Calculated properties

[PBEsol] RbGaC2O6 (R-3): heat of formation = -1.71 eV atom⁻¹
[PBEsol] MgAgZn (P-6m2): single-crystal elastic constant C13 = 33.94 GPa, single-crystal elastic constant C33 = 108.4 GPa, single-crystal elastic constant C44 = 24.88 GPa, Poisson's ratio ν_H in the Hill approximation = 0.300, polycrystalline longitudinal elastic wave velocity v_l = 4.354 km s⁻¹, speed of sound (shear waves, polycrystal) = 2.329 km s⁻¹
[B3PW91] ordered In0.5Al0.5N (R3m): calculated direct band gap = 2.293 eV [experiment: In0.5Al0.5N (alloy, wurtzite, P63mc): optical gap = 2.56 eV (film, sputtered on sapphire, degenerate n-type 10^20-10^21 cm-3, Burstein-Moss shifted)]
[WC] ScZrCuZn (P4mm) (remark: doubtful: a missing or small moment may come from starting with too little spin, or none): net magnetization = 0.00 μB per atom
[PBEsol] BaSrCaFeO5 (Imm2) (remark: doubtful): bulk modulus B = 119 GPa
[HSE06] ordered FeAl1.5Ga0.5 (C2), -1% biaxial strain parallel to (001): V/N = 12.2 A^3/atom
[MS0] La2Cu (I4/mcm): heat of formation = -0.07 eV atom⁻¹
[PBEsol+DMFT] ZrHf2Ru (P4mm): largest paramagnetic-state d-shell local moment at long times = 0.067 μB, largest instantaneous d-shell moment m_inst = 1.471 μB, mass enhancement m*/m = 1.025
[optB88-vdW] CrB3 (R-3m) (remark: doubtful: the average over energy may be far from the value at the Fermi level itself, and can even change the other way): density of states within about 0.2 eV of the Fermi energy = 0.178 states/eV per atom
[r2SCAN] PdCuSb2 (P-3m1), at the lattice parameters of PdAuSb2: phonon-limited basal-plane resistivity at 300 K = 18.33 μΩ-cm, 300 K lattice-scattering resistivity along c = 31.29 μΩ-cm, electron-phonon coupling constant λ = 0.636, average distance an electron travels between collisions at 300 K = 6.276 nm
[vdW-DF-cx] HfNbSi2C4 (P3m1): density of states within about 0.2 eV of the Fermi energy = 0.381 states/eV per atom
[HSE06] Sr6SnGeNF (F-43m), at the lattice parameters of Sr6SnPbNF (remark: without LO-TO splitting): highest-frequency Γ mode without LO–TO splitting = 377 cm^-1